DFT results

Task: estimate the DFT-r2SCAN result for InGaZnO4 (R3m) doped with tantalum to 7.7×10²⁰ atoms/cm³ (6.25% of the gallium sites) (periodically doped crystal, Ga and Zn segregated by layer, neutral dopants, cell held at the pristine r2SCAN size and shape, no spin-orbit interaction) (remark: not checked against measurements).
Answer: ratio of doped to pristine band group velocity at the Fermi level, with supercell folding corrected for 0.98, spectral weight of the unfolded band at the Fermi surface 97 %, Ta character of the band at the Fermi surface 1.6 % and projected weight of the undoped band on the atom to be replaced, at the Fermi surface 1.0 %

Q: What does DFT-r2SCAN give for 3C-SiC:Ga (F-43m, [Ga] = 1.8×10²¹ cm⁻³, 3.7% of C sites) (neutral dopants in a periodic supercell, undoped r2SCAN lattice parameters, without SOC) (remark: not checked against measurements)?
A: The band velocity relative to the undoped band's (corrected for the array's band folding, valence band, at the level that one hole per dopant would reach) is 0.80, the Bloch character retained by the unfolded valence band at the energy to which one hole per dopant would empty it is 66 %, the share of the band on Ga (valence band, at the level that one hole per dopant would reach) is 2.2 % and the share of the band on the replaced atom before doping (valence band, at the level that one hole per dopant would reach) is 2.7 %.

Task: estimate the HSE06 on r2SCAN geometries result for 3C-SiC (F-43m) with Te on 6.25% of the Si sites (3.0×10²¹ cm⁻³) (periodic array of neutral dopants, at the undoped r2SCAN lattice, no spin-orbit coupling) (remark: not checked against measurements).
Answer: ratio of doped to pristine band group velocity at the Fermi level, with supercell folding corrected for 0.99, spectral weight of the unfolded band at the Fermi surface 94 %, Te character of the band at the Fermi surface 21 % and projected weight of the undoped band on the atom to be replaced, at the Fermi surface 4.9 %

Task: estimate the LAK on r2SCAN geometries result for SiGe (F-43m) with P on 1.56% of the Si sites (3.7×10²⁰ cm⁻³) (ordered alloy, periodic array of neutral dopants, at the undoped r2SCAN lattice, no spin-orbit coupling) (remark: not checked against measurements).
Answer: ratio of doped to pristine band group velocity at the Fermi level, with supercell folding corrected for 0.95, spectral weight of the unfolded band at the Fermi surface 80 %, P character of the band at the Fermi surface 6.4 % and projected weight of the undoped band on the atom to be replaced, at the Fermi surface 0.7 %

Task: estimate the HSE06 on r2SCAN geometries result for Si3Ge:Bi (P-4m2, [Bi] = 7.5×10²⁰ cm⁻³, 6.25% of Ge sites) (atomically ordered alloy, neutral dopants on a regular lattice, r2SCAN cell of the dopant-free crystal, SOC off) (remark: not checked against measurements).
Answer: ratio of doped to pristine band group velocity at the Fermi level, with supercell folding corrected for 1.02, spectral weight of the unfolded band at the Fermi surface 89 %, Bi character of the band at the Fermi surface 6.8 % and projected weight of the undoped band on the atom to be replaced, at the Fermi surface 1.7 %

Q: What does DFT-r2SCAN give for 3C-SiC (F-43m) with Te on 3.12% of the C sites (1.5×10²¹ cm⁻³) (periodic array of neutral dopants, at the undoped r2SCAN lattice, no spin-orbit coupling) (remark: not checked against measurements; the mass is rough, as the band is strongly mixed)?
A: The ratio of doped to pristine band group velocity at the Fermi level, with supercell folding corrected for is 0.99.

Task: estimate the HSE06 on r2SCAN geometries result for SiC (polytype 4H, P63mc) with 7.6×10²⁰ cm⁻³ of Ge impurities at 1.56% occupancy of the C sublattice (ordered neutral k-site dopants, 4 Si neighbors, undoped-host lattice (r2SCAN), site sym. 3m, w/o SOC) (remark: not checked against measurements; another form is close in energy, and other methods may prefer it).
Answer: ratio of doped to pristine conduction band velocity where E_F would lie with one electron per dopant, corrected for the array's zone folding 0.97, spectral weight of the unfolded conduction band at the level corresponding to one electron per dopant 94 %, fraction of conduction-band weight on germanium at the level one electron per dopant would fill to 1.6 % and CB weight on replaced host atom (undoped, at E_F for n = N_dopant) 0.7 %

Q: What does HSE06 on r2SCAN geometries give for Si3Ge in the P-4m2 structure with 2.08% substitution of Si by P (dopant density 7.5×10²⁰ cm⁻³) (ordered alloy, periodic array of neutral dopants, site beside 4 Si, at the undoped r2SCAN lattice, site symmetry -42m, no spin-orbit coupling) (remark: not checked against measurements; another form is close in energy, and other methods may prefer it)?
A: The ratio of doped to pristine band group velocity at the Fermi level, with supercell folding corrected for is 0.99, the spectral weight of the unfolded band at the Fermi surface is 96 %, the P character of the band at the Fermi surface is 4.3 % and the projected weight of the undoped band on the atom to be replaced, at the Fermi surface is 1.5 %.

Q: What does r2SCAN on r2SCAN+rVV10 geometries give for W-site-doped 2H-WS2 (P63/mmc) with an atomic ratio Ta/(W + Ta) of 4.17% (7.7×10²⁰ cm⁻³) (layered crystal in bulk form, neutral dopant superlattice, r2SCAN+rVV10 cell parameters of the undoped host, SOC excluded) (remark: not checked against measurements)?
A: The ratio of doped to pristine band group velocity at the Fermi level, with supercell folding corrected for is 0.98, the spectral weight of the unfolded band at the Fermi surface is 88 %, the Ta character of the band at the Fermi surface is 5.9 % and the projected weight of the undoped band on the atom to be replaced, at the Fermi surface is 2.8 %.

Q: What does HSE06 on r2SCAN geometries give for heavily doped SiGe (F-43m) with 3.12% substitution of Si by Tl ([Tl] = 7.3×10²⁰ cm⁻³) (atomically ordered alloy, neutral dopants on a regular lattice, r2SCAN cell of the dopant-free crystal, SOC off) (remark: not checked against measurements)?
A: The ratio of doped to pristine band group velocity at the Fermi level, with supercell folding corrected for is 0.98, the spectral weight of the unfolded band at the Fermi surface is 70 %, the Tl character of the band at the Fermi surface is 8.4 % and the projected weight of the undoped band on the atom to be replaced, at the Fermi surface is 1.3 %.

Task: estimate the HSE06 on r2SCAN geometries result for β-Ga2O3 (C2/m) with Tl on 8.33% of the Ga sites (3.2×10²¹ cm⁻³) (periodic array of neutral dopants, site beside 6 O, at the undoped r2SCAN lattice, site symmetry m, no spin-orbit coupling) (remark: not checked against measurements).
Answer: ratio of doped to pristine conduction band velocity where E_F would lie with one electron per dopant, corrected for the array's zone folding 0.83, spectral weight of the unfolded conduction band at the level corresponding to one electron per dopant 61 %, fraction of conduction-band weight on thallium at the level one electron per dopant would fill to 33 % and CB weight on replaced host atom (undoped, at E_F for n = N_dopant) 4.1 %

Task: estimate the LAK on r2SCAN geometries result for heavily doped InAs (F-43m) with 1.56% substitution of As by Bi ([Bi] = 2.8×10²⁰ cm⁻³) (regular array of uncharged dopant atoms, r2SCAN+rVV10-optimized cell of the undoped host, spin-orbit effects omitted) (remark: not checked against measurements).
Answer: ratio of doped to pristine conduction band velocity where E_F would lie with one electron per dopant, corrected for the array's zone folding 1, spectral weight of the unfolded conduction band at the level corresponding to one electron per dopant 99 %, fraction of conduction-band weight on bismuth at the level one electron per dopant would fill to 0.5 % and CB weight on replaced host atom (undoped, at E_F for n = N_dopant) 0.6 %

Task: estimate the DFT-r2SCAN result for SiC (polytype 4H, P63mc) with 7.6×10²⁰ cm⁻³ of Ga impurities at 1.56% occupancy of the Si sublattice (neutral dopants periodically arranged on hexagonal sites (4 C neighbors, symmetry 3m), undoped lattice constants from r2SCAN, SOC omitted) (remark: not checked against measurements; another form is close in energy, and other methods may prefer it).
Answer: ratio of doped to pristine band group velocity at the Fermi level, with supercell folding corrected for 0.93, spectral weight of the unfolded band at the Fermi surface 74 %, Ga character of the band at the Fermi surface 4.7 % and projected weight of the undoped band on the atom to be replaced, at the Fermi surface 0.4 %

Task: estimate the LAK on r2SCAN geometries result for Hf-doped InGaZnO4 (R3m, 25% of In sites substituted, 3.1×10²¹ cm⁻³) (periodically doped crystal, Ga and Zn segregated by layer, neutral dopants, cell held at the pristine r2SCAN size and shape, no spin-orbit interaction) (remark: not checked against measurements).
Answer: ratio of doped to pristine band group velocity at the Fermi level, with supercell folding corrected for 0.93, spectral weight of the unfolded band at the Fermi surface 91 %, Hf character of the band at the Fermi surface 4.0 % and projected weight of the undoped band on the atom to be replaced, at the Fermi surface 5.9 %

Task: estimate the TASK on r2SCAN geometries result for SiGe (F-43m) with Al on 3.7% of the Si sites (8.7×10²⁰ cm⁻³) (ordered alloy, periodic array of neutral dopants, at the undoped r2SCAN lattice, no spin-orbit coupling) (remark: not checked against measurements).
Answer: ratio of doped to pristine band group velocity at the Fermi level, with supercell folding corrected for 0.98, spectral weight of the unfolded band at the Fermi surface 92 %, Al character of the band at the Fermi surface 3.0 % and projected weight of the undoped band on the atom to be replaced, at the Fermi surface 1.5 %

Q: What does LAK on r2SCAN geometries give for S-doped InGaZnO4 (R3m, 6.25% of O sites substituted, 3.1×10²¹ cm⁻³) (crystal with Ga and Zn in separate layers, periodic array of neutral dopants, site beside 1 Ga and 3 Zn, at the undoped r2SCAN lattice, site symmetry 3m, no spin-orbit coupling) (remark: not checked against measurements; another form is close in energy, and other methods may prefer it)?
A: The ratio of doped to pristine conduction band velocity where E_F would lie with one electron per dopant, corrected for the array's zone folding is 1, the spectral weight of the unfolded conduction band at the level corresponding to one electron per dopant is 92 %, the fraction of conduction-band weight on sulfur at the level one electron per dopant would fill to is 2.4 % and the CB weight on replaced host atom (undoped, at E_F for n = N_dopant) is 2.6 %.